We ran r²SCAN+rVV10 on Lu₂IrNi₃ intermetallic (#166) and found that its density of electronic states g(E) within roughly 0.2 eV on either side of the Fermi level is 0.875 states/eV per atom.
We ran HSEsol on TiPdSi (P63mc) and found that its volume per atom is 15 A^3/atom.
When the tin germanide Sn₃Ge₅ (#160) is calculated with r2SCAN meta-GGA, the E_f is 0.1 eV/atom.
When Na₃H₂F (#71) is calculated with PET-MAD-S 1.6 (machine-learned potential), the volume per atom is 13 A^3/atom.
We ran MACE-MPA-0 (machine-learned potential) on BaMgYWO6 (Cm) (remark: without LO-TO splitting) and found that its maximum zone-center phonon frequency (no LO-TO splitting) is 726 cm^-1.
When Hf4CN3 (P-3m1) is calculated with r2SCAN meta-GGA, the computed bandgap is 0.0 eV.
When Hg4Br5ClI2 (Fmm2) is calculated with HSE06+D3(BJ), the E_f is -0.7 eV/atom.
We ran r2SCAN meta-GGA on Nb8NiRu3 (C2/m) and found that its density of electronic states g(E) within roughly 0.4 eV on either side of the Fermi level is 0.926 states/eV per atom and its Γ-point frequency of the computational cell's topmost phonon branch is 252.0 cm^-1.
When HfZrO4 (Pmmn) is calculated with HSEsol, the computed bandgap is 5.8 eV.
We ran MS2 on the hafnium vanadium boride HfV₂B₆ (#191) and found that its volume per atom is 9 A^3/atom.
We ran MACE-MPA-0 (machine-learned potential) on the lanthanum scandium sulfide LaScS₂ (#123) and found that its E_f is -1.9 eV/atom.
When Si₂GeSn (#156) (P = 1 GPa) is calculated with optB88-vdW, the volume per atom is 24 A^3/atom.